When V_O–N complex near the a-SiO2/a-InGaZnO4 interface, model 2 (1.7 Å into the amorphous SiO2 from interface 1) is calculated with HSE (remark: one site in one model; includes a wider rearrangement of the stack; not checked against measurements), the binding energy (positive if bound) relative to a free N atom (charge +2 before and after) is 3.48 eV, the binding energy (positive if bound) relative to a free N atom (Fermi level at the VBM of amorphous InGaZnO4) is 3.48 eV and the binding energy (positive if bound) relative to a free N atom (Fermi level at mid-gap of amorphous InGaZnO4) is 3.84 eV.